Simulation summary

compound, case, theory, H-Ga bond distance at the defect in the 64-site cell with one k-point [Å], S-Ga bond distance at the defect in the 64-site cell with one k-point [Å]
CuAu-I ordered InGaAs2, "H–S defect pair (H_i–S_As), In and Ga in alternate (001) planes (the real alloy is mostly random), charge 0, Cs symmetry", PBEsol at r2SCAN's lattice, 1.629, 2.369